free-standing (100) slab of tetragonal (P42/nmc) HfO$_2$ with 8 cation layers, indexed with a = 3.6 Å, b = 3.6 Å, c = 5.2 Å, 2 × (O → 2 F) per 37 Å² surface cell on each side; r²SCAN on r²SCAN+rVV10 geometries (remark: not checked against measurements; it may have no barrier to the lower form; only metastable); γ$_{surf}$ (mean of both faces, relative to the crystal and free HF and H2O at 0 K) -0.47 J/m^2; energy with respect to the bulk monoclinic (P21/c) phase and isolated HF and H$_2$O molecules at 0 K 13.2 meV per cation; absolute electrostatic potential energy difference between the vacuum regions on either side of the slab 0.00 eV
freestanding (001)-oriented Hf$_{0.5}$Zr$_{0.5}$O$_2$ thin film 3 cation layers thick, cut from the ferroelectric orthorhombic Pca2_1 phase, polar axis c, Hf and Zr in alternate planes, 1×2 cell, with 1 × (O²⁻ added on the positive face and O²⁻ taken off on the negative face) per 53 Å² cell, faces named by its polarization as cut; HSE06 on r²SCAN+rVV10 geometries (remark: not checked against measurements); energy of the parent bulk crystal relative to the bulk monoclinic (P21/c) phase 67.1 meV per cation
removal of one neutral chlorine atom from gaseous ScCl$_2$Br⁻ to leave ScClBr⁻; ωB97M-V//ωB97X-D3(BJ) (remark: not checked against measurements); 0 K dissociation energy 5.45 eV
the aqueous equilibrium [Ti(OH)4(H2O)2] + C4H7NO4 ⇌ [Ti(C4H6NO4)(OH)3(H2O)] + 2 H2O, ligand, in any protonation state: L-aspartate; r²SCAN-D4/SMD//B3LYP-D4 with no outer waters (remark: not checked against measurements, and ωB97M-V/SMD's mean absolute error on binding constants is 8.1 log units); logarithm of the equilibrium constant (log_10 K) at 25 °C 5.0
amorphous Ti$_{42}$C$_{17}$N$_{41}$ with one added Ti atom, relaxation started from the biggest holes in the network, averaged over sites; r²SCAN (remark: a learned potential made the glass); Bader partial charge of titanium at rest, not at the saddle point 1.85 e; Bader volume of Ti at rest 8.9 Å3; magnetic moment of Ti at rest (not at a saddle point) 0.0 μB; equilibrium distance between Ti and the closest atom 1.96 Å
Al$_3$Ru$_2$ (I4/mmm), Cl interstitial migration, highest-D direction, (001) in-plane; r²SCAN+rVV10 + harmonic transition-state theory on rescaled r²SCAN geometries and vibrations (remark: not checked against measurements; most of the impurity would be trapped at vacancies, so a measured diffusivity would be lower; reaching this path from the most stable site may cost more); log₁₀ D (D in m²/s) at 100 °C -30.2; log₁₀ D (D in m²/s) at 400 °C -19.6; log₁₀ D (D in m²/s) at 800 °C -14.6; activation energy for diffusion from the Arrhenius slope at 400 °C 1.77 eV; base-10 logarithm of the Arrhenius prefactor for diffusion in m²/s at 400 °C -6.3
amorphous In-Zn oxide (In:Zn = 1:3), O atom (bonded to 4 Zn; 2.62 Å from the defect) at interstitial H (charge -1; as H on metal; nearest metals Zn at 1.8 Å, Zn at 1.9 Å, In at 2.1 Å, Zn at 2.9 Å and Zn at 3.0 Å); LAK on r²SCAN geometries (remark: such values missed their lab check; a learned potential made the glass; usually not the lowest form at this charge); ¹⁷O quadrupole coupling C_Q (eQV_zz/h) 4.15 MHz
Si, Si–B complex (Si$_{\mathrm{i}}$–B$_{\mathrm{Si}}$), charge 0, spin 1/2, about Cs symmetry, nucleus: Si with 4 Si at 2.33 to 2.36 Å, 3.25 Å from the atom with the most spin; DD-PBE0 on HSE06 geometries (remark: this charge is never the stable one); atomic spin population (Voronoi partitioning) 0.134 electrons
benzaldehyde adsorbed on diamond(100)-(2×1), with one H on each dimer atom, coverage 0.99 per nm², intact; RPBE-D3//r²SCAN+rVV10 (remark: not checked against measurements); adsorption energy E$_{ads}$ (negative = exothermic) -0.50 eV
CHC adsorbed on the Rh(111) surface precovered with 6.0 × 10^14 CH$_3$C/cm², surface cell area 1.01 nm²; rev-vdW-DF2; q$_{Bader}$(ads) -0.53 e; adsorption-induced work function change -0.08 eV; wavenumber of the stiffest harmonic adsorbate mode 3021 cm⁻¹
amorphous Ga-Zn oxide (Ga:Zn = 1:5), Zn atom (bonded to 4 O; 3.81 Å from the defect) at an O vacancy holding one H (charge +1; as H on metal; the missing O was bonded to 1 Ga and 3 Zn; nearest metals Zn at 1.5 Å, Zn at 2.1 Å, Zn at 2.1 Å, Ga at 2.4 Å and Zn at 3.4 Å); LAK on r²SCAN geometries (remark: such values missed their lab check; a learned potential made the glass); nuclear quadrupole coupling constant C_Q of ⁶⁷Zn 24.5 MHz
ionization of [SeO(OH)$_2$] in water to its conjugate base [SeO$_2$(OH)]⁻ and H⁺; r²SCAN-D4/SMD//B3LYP-D4 with 12 explicit outer waters (remark: the same calculation in ωB97M-V/SMD missed its lab check; the method's mean absolute error on like measurements is 2.6 log units); pKa value at 25 °C 1.6
C_Si defect near the polar-face SiO$_2$/4H-SiC interface, 4H-SiC(000$\bar{1}$)/SiO$_2$, C face, interface 2, 1.4 Å inside the SiC, site coordination 4 C; HSE (remark: one site in one model; includes a wider rearrangement of the stack; this method missed its lab check); U_eff = E(q+1) + E(q−1) − 2E(q) at q = +1 -1.19 eV; U_eff = E(q+1) + E(q−1) − 2E(q) at q = -1 -0.31 eV
a-Si$_2$N$_2$O with mixed termination (1.7 NH$_2$ + 3.4 OH + 3.4 NH per nm²), SiH3Cl adsorbed, in-plane cell area 1.18 nm², pressure of the gas 10 Pa; transition-state theory on rev-vdW-DF2//r²SCAN+rVV10 (remark: not checked against measurements; one patch of a glass that a learned potential made; the slab has a lower form); log10 of the equilibrium fractional coverage of the molecular (non-dissociated) precursor state at 250 °C, ignoring its reactions -8.7
Bi adatom on free-standing 1H-WSe$_2$ monolayer with a WSe_3 vacancy cut from the upper face, one W removed with three of its Se neighbours, adsorbed from above; r²SCAN+rVV10 (remark: this method missed its lab check); height above the mid-plane of the sheet 1.84 Å
Al(CH3CH(CH2)CH3)3 adsorbed on Al/Ni-terminated NiAl(110) precovered with 3.0 (Cp) per nm², surface cell area 1.64 nm²; RPBE//rev-vdW-DF2 (remark: a rough estimate, and no saddle; the path's top lies elsewhere); energy required to push the molecule through the adsorbed layer, relative to the gas 3.59 eV
an isolated pair of neutral He and Na atoms, lowest electronic state found, relative to the separate atoms; scalar-relativistic PBE0 (remark: not checked against measurements); E$_{int}$ at R = 0.05 Å 4641.2 eV; E$_{int}$ at R = 0.07 Å 2991.9 eV; E$_{int}$ at R = 0.1 Å 1814.8 eV; E$_{int}$ at R = 0.125 Å 1291.1 eV; E$_{int}$ at R = 0.15 Å 955.9 eV; E$_{int}$ at R = 0.2 Å 565.5 eV
solute H$_3$PO$_4$ in liquid H2O, singlet, protonated at phosphoryl O ×3; ligand, in any protonation state: phosphate; ωB97M-V/SMD//B3LYP-D4 with no outer waters; IAO charge on the most negative donor atom -1.07 e; IAO charge on the most positive H 0.447 e
α-cristobalite SiO2(101) with 4.9 single silanols per nm², etch step (*O)2SiF2 + PF5(g) → (*O)SiF3 + *OPF4 (PF5 breaking the Si-O back bond; once the site has reacted with 1 HF), 1.63 nm² cell; transition-state theory on rev-vdW-DF2//r²SCAN+rVV10 (remark: r2SCAN+rVV10 missed its lab check on barriers; a barrierless path may exist); base-10 logarithm of the reaction rate in s⁻¹ per unoccupied site, starting from the gaseous reactant at 1 Torr and 25 °C -23.9; base-10 logarithm of the reaction rate in s⁻¹ per unoccupied site, starting from the gaseous reactant at 1 Torr and 250 °C -14.1; base-10 logarithm of the reaction rate in s⁻¹ per unoccupied site, starting from the gaseous reactant at 1 Torr and 600 °C -8.7; common logarithm of the rate coefficient in s⁻¹ for crossing the barrier from the adsorbed state at 25 °C -16.6; common logarithm of the rate coefficient in s⁻¹ for crossing the barrier from the adsorbed state at 250 °C -5.5; common logarithm of the rate coefficient in s⁻¹ for crossing the barrier from the adsorbed state at 600 °C 0.4
RuCp2 adsorbed on AlN(0001), with NH2 on three in four of the top Al atoms and NH3 on the rest, coverage 1.00 × 10¹⁴ cm⁻², molecular state; RPBE-D3//r²SCAN+rVV10 (remark: not checked against measurements; the slab has an unscreened polarization field); adsorption energy E$_{ads}$ (negative = exothermic) -0.55 eV
amorphous Ga-Zn oxide (Ga:Zn = 2:1), 24 Zn atoms, defect-free, quenched sample 1; LAK on r²SCAN geometries (remark: such values missed their lab check; a learned potential made the glass); ⁶⁷Zn C_Q magnitude averaged over all sites 22.2 MHz; average absolute ⁶⁷Zn NQCC (C_Q) across the 18 sites bonded to 4 O atoms 21.3 MHz; average absolute ⁶⁷Zn NQCC (C_Q) across the 4 sites bonded to 5 O atoms 21.0 MHz
gaseous SnCl(NMe2)2⁺, singlet, cation of: chlorobis(dimethylamido)tin; PBE0-D3(BJ)//ωB97X-D3(BJ) (remark: a ground state's spin is unsure); triplet energy relative to the singlet (without ZPE) -0.10 eV
polar o-phase of ZrO$_2$ (Pca2_1) with Si substituting 3.12% of the cations and 1.56% of the O sites left vacant without charge compensation, fully relaxed, single Zr$_{31}$SiO$_{63}$ SQS; r²SCAN+rVV10; average Bader charge of Si 3.30 e; average Bader charge of Zr 2.65 e; average Bader charge of O -1.36 e
amorphous InGaZnO$_4$ with a surface OH concentration of 6.9 per nm², reaction O-H* + Si(OEt)4 → O-Si(OEt)3* + EtOH (first ligand exchange), 1.16 nm² surface cell; r²SCAN+rVV10 (remark: one patch of a glass that a learned potential made); Si–O distance for the bond formed in the reaction, in the product 1.60 Å